First-principles data

| Formula | Functional | Decadic logarithm of the forward rate coefficient in s⁻¹ at 200 °C | Decadic logarithm of the forward rate coefficient in s⁻¹ at 300 °C | Decadic logarithm of the forward rate coefficient in s⁻¹ at 400 °C | log10 k_b (s⁻¹ per site, unit coverages) at 300 °C |
|---|---|---|---|---|---|
| CH₃C(CH)CH₂(a) → CH₃C(CH)CH(a) + H(a) on the Si-terminated (110) face of Mo₃Si | harmonic transition-state theory on RPBE//rev-vdW-DF2 | 8.9 | 9.8 | 10.4 | 8.4 |